vapor-phase SiH2 insertion into a bond of MoI4 producing Mo(SiH2I)I3 by CCSD(T)//ωB97X-D3(BJ) (remark: the same calculation in ωB97M-V missed its lab check on transition metals' reaction enthalpies; the bond is only partly broken in the product) => 298 K reaction enthalpy -205.4 kJ/mol
gas-phase protolysis NbCp(CO)4 + HI → NbI(CO)4 + CpH by PW6B95-D3(BJ)//ωB97X-D3(BJ) (remark: the same calculation in ωB97M-V missed its lab check on transition metals' reaction enthalpies) => 298 K reaction enthalpy 104.7 kJ/mol